Q: What does ωB97M-V//ωB97X-D3(BJ) give for the gas-phase abstraction Al(CH3CH(CH3)O)(CH3)2 + CH3 → Al(CH3CH(CH2)O)(CH3)2 + CH4 (remark: this method missed its lab check on activation energies)?
A: The activation enthalpy at 298 K (from separated reactants, doublet path) is 50.6 kJ/mol.

Task: estimate the PW6B95-D3(BJ)//ωB97X-D3(BJ) result for the gas-phase addition WO2Cl2 + SiH4 → WO(SiH3)(OH)Cl2 (remark: not checked against measurements).
Answer: activation enthalpy at 298 K (from separated reactants, singlet path) 156.5 kJ/mol

Q: What does PBE0-D3(BJ)//ωB97M-V give for the gas-phase reaction GaBr3 + H2O → GaBr2(OH) + HBr (remark: not checked against measurements; the saddle lies below the separated products; the barrier from the reactants' complex may be much higher)?
A: The activation enthalpy at 298 K (one step, from separated reactants) is 37.4 kJ/mol.

Q: What does ωB97M(2)//PBE0-D3(BJ) give for the gas-phase reaction Mo(NMe2)4 + H2O → Mo(NMe2)3(OH) + HNMe2 (remark: not checked against measurements; the barrier from the reactants' complex may be much higher)?
A: The activation enthalpy at 298 K (one step, from separated reactants) is 4.6 kJ/mol.

Q: What does PBE0-D3(BJ) give for the gas-phase reaction InCp3 + H2O → InCp2(OH) + CpH (remark: not checked against measurements; the saddle lies below the separated products; the barrier from the reactants' complex may be much higher)?
A: The activation enthalpy at 298 K (one step, from separated reactants) is 11.5 kJ/mol and the activation entropy at 298 K and 1 bar (one step, from separated reactants) is -182 J/(mol K).

Q: What does ωB97M-V//ωB97X-D3(BJ) give for the gas-phase ligand-exchange reaction SiHCl$_3$ + AlH(CH$_3$)$_2$ → SiH$_2$Cl$_2$ + Al(CH$_3$)$_2$Cl (remark: not checked against measurements)?
A: The activation enthalpy at 298 K (from separated reactants, singlet path) is -0.5 kJ/mol.

Task: estimate the PBE0-D3(BJ) result for the gas-phase reaction Al(CH3CH(CH3)O)(N(CH3)2)2 → Al(CH3CH(CH2)O)(N(CH3)2) + HN(CH3)2 (remark: the same calculation in ωB97M-V missed its lab check on main-group barriers; the saddle lies below the separated products).
Answer: activation enthalpy at 298 K (one step) 146.1 kJ/mol and activation entropy at 298 K and 1 bar (one step) -22 J/(mol K)

Task: estimate the ωB97M-V//ωB97X-D3(BJ) result for the gas-phase reaction HfCl4 + cyclo[OSiH2OSiH2] → Hf(OSiH2OSiH2Cl)Cl3 (second reactant: a molecular model of a siloxane ring of two Si; surface modeled: silica) (remark: not checked against measurements).
Answer: activation enthalpy at 298 K (from separated reactants, singlet path) -49.0 kJ/mol

Task: estimate the ωB97M-V//PBE0-D3(BJ) result for the gas-phase reaction InMe3 + HF → InMe2F + CH4 (remark: not checked against measurements; the barrier from the reactants' complex may be much higher).
Answer: activation enthalpy at 298 K (one step, from separated reactants) 1.2 kJ/mol, Gibbs energy of activation at 298 K and 1 bar (one step, from separated reactants) 40 kJ/mol, Gibbs energy of activation at 500 K and 1 bar (one step, from separated reactants) 67 kJ/mol and Gibbs energy of activation at 700 K and 1 bar (one step, from separated reactants) 94 kJ/mol

Q: What does PBE0-D3(BJ) give for the gas-phase reaction NCCHO → HCN + CO (remark: the same calculation in ωB97M-V missed its lab check on main-group barriers)?
A: The activation enthalpy at 298 K (one step) is 275.1 kJ/mol and the activation entropy at 298 K and 1 bar (one step) is 22 J/(mol K).

Q: What does PBE0-D3(BJ)//ωB97X-D3(BJ) give for the gas-phase reaction C6H5NH2 + cyclo[OSiH2OSiH2OSiH2] → C6H5NHSiH2OSiH2OSiH2OH (second reactant: a molecular model of a siloxane ring of three Si; surface modeled: silica) (remark: not checked against measurements)?
A: The activation enthalpy at 298 K (from separated reactants, singlet path) is 109.1 kJ/mol.

Q: What does PBE0-D3(BJ) give for the gas-phase reaction Ga(NEt2) → Ga(NHEt) + C2H4 (remark: not checked against measurements; a lower saddle may have been missed)?
A: The activation enthalpy at 298 K (one step) is 266.7 kJ/mol and the activation entropy at 298 K and 1 bar (one step) is 7 J/(mol K).

Q: What does r2SCAN-D4//PBE0-D3(BJ) give for the gas-phase reaction BiH2(NEtMe) → BiH + HNEtMe (remark: not checked against measurements; the products need a change of spin)?
A: The activation enthalpy at 298 K (one step) is 122.0 kJ/mol.

Q: What does ωB97M(2)//PBE0-D3(BJ) give for the gas-phase reaction Ga(iPr)3 + H2O → Ga(iPr)2(OH) + C3H8 (remark: not checked against measurements; the barrier from the reactants' complex may be much higher)?
A: The activation enthalpy at 298 K (one step, from separated reactants) is 39.8 kJ/mol.

Task: estimate the r2SCAN-D4//ωB97X-D3(BJ) result for the gas-phase reaction SiCl3(CH2CH2CH3) + Si(OH)(CH3)(OSiH3)2 → Si(CH3)(OSiH3)2(OSiCl2(CH2CH2CH3)) + HCl (second reactant: a molecular model of a silanol beside a methyl; surface modeled: a low-k organosilicate) (remark: not checked against measurements; part of the path wasn't followed, so the barrier may be higher).
Answer: activation enthalpy at 298 K (from separated reactants, singlet path) 43.3 kJ/mol

Task: estimate the ωB97M-V//PBE0-D3(BJ) result for the gas-phase reaction TiCp2Cl2 + H2 → TiCpHCl2 + CpH (remark: not checked against measurements).
Answer: activation enthalpy at 298 K (one step, from separated reactants) 192.1 kJ/mol, Gibbs energy of activation at 298 K and 1 bar (one step, from separated reactants) 223 kJ/mol, Gibbs energy of activation at 500 K and 1 bar (one step, from separated reactants) 246 kJ/mol and Gibbs energy of activation at 700 K and 1 bar (one step, from separated reactants) 269 kJ/mol

Q: What does ωB97M-V//PBE0-D3(BJ) give for the gas-phase reaction Nb(OMe)5 + NH3 → Nb(NH2)(OMe)4 + MeOH (remark: not checked against measurements; the saddle lies below the separated products; the barrier from the reactants' complex may be much higher)?
A: The activation enthalpy at 298 K (one step, from separated reactants) is 12.4 kJ/mol, the Gibbs energy of activation at 298 K and 1 bar (one step, from separated reactants) is 62 kJ/mol, the Gibbs energy of activation at 500 K and 1 bar (one step, from separated reactants) is 96 kJ/mol and the Gibbs energy of activation at 700 K and 1 bar (one step, from separated reactants) is 129 kJ/mol.

Task: estimate the PW6B95-D3(BJ)//ωB97X-D3(BJ) result for the gas-phase reaction Hf(CH3)2Cp2 + HOSiH2OSiH2OH → Hf(OSiH2OSiH2OH)(CH3)Cp2 + CH4 (second reactant: a molecular model of a pair of neighbouring silanols; surface modeled: silica) (remark: not checked against measurements; a proton relay through the neighboring OH wasn't searched, and can be far lower).
Answer: activation enthalpy at 298 K (from separated reactants, singlet path) -7.7 kJ/mol

Task: estimate the r2SCAN-D4//PBE0-D3(BJ) result for the gas-phase reaction GaMe2(OiPr) + HF → GaMeF(OiPr) + CH4 (remark: not checked against measurements; the barrier from the reactants' complex may be much higher).
Answer: activation enthalpy at 298 K (one step, from separated reactants) 12.5 kJ/mol

Task: estimate the PW6B95-D3(BJ)//ωB97X-D3(BJ) result for the gas-phase ligand-exchange reaction WF$_6$ + SiH$_2$Cl$_2$ → WHF$_5$ + SiHCl$_2$F (remark: not checked against measurements).
Answer: activation enthalpy at 298 K (from separated reactants, singlet path) 93.9 kJ/mol

Q: What does PW6B95-D3(BJ)//ωB97X-D3(BJ) give for the gas-phase reaction RuO4 + Si(CH3)(OSiH3)3 → RuO3(OSi(OSiH3)3)(CH3) (second reactant: a molecular model of a methyl; surface modeled: a low-k organosilicate) (remark: not checked against measurements; spin-contaminated)?
A: The activation enthalpy at 298 K (from separated reactants, singlet path) is 222.0 kJ/mol.

Q: What does PBE0-D3(BJ)//ωB97X-D3(BJ) give for the homogeneous gas-phase protolytic reaction between GeCl$_4$ and N$_2$H$_4$ producing GeCl$_3$NHNH$_2$ and HCl (remark: the same calculation in ωB97M-V missed its lab check on activation energies)?
A: The activation enthalpy at 298 K (from separated reactants, singlet path) is 39.5 kJ/mol.

Q: What does ωB97M-V//PBE0-D3(BJ) give for the gas-phase reaction Ti(NMe2)3(OEt) → Ti(NMe2)3(OH) + C2H4 (remark: not checked against measurements)?
A: The activation enthalpy at 298 K (one step) is 271.8 kJ/mol, the Gibbs energy of activation at 298 K and 1 bar (one step) is 272 kJ/mol, the Gibbs energy of activation at 500 K and 1 bar (one step) is 272 kJ/mol and the Gibbs energy of activation at 700 K and 1 bar (one step) is 271 kJ/mol.

Q: What does r2SCAN-D4//PBE0-D3(BJ) give for the gas-phase reaction As(vinyl)3 → AsH(vinyl)2 + C2H2 (remark: not checked against measurements)?
A: The activation enthalpy at 298 K (one step) is 326.8 kJ/mol.